Calculated properties

We ran PBEsol on anti-site disordering in molybdenum disilicide in No. 139 (degree of long-range order 0.90 on a scale from 0 (random) to 1 (ordered), ferromagnetic initial guess) (remark: relaxed without spin) and found that its closest Mo···Mo contact is 2.44 angstrom, its closest Mo···Si contact is 2.37 angstrom and its closest Si···Si contact is 2.34 angstrom.